When Sr5Co2Fe2O11 (#139) is calculated with r²SCAN+U, the density is 5.23 g/cm³ and the energy above competing phases is 33 meV/atom.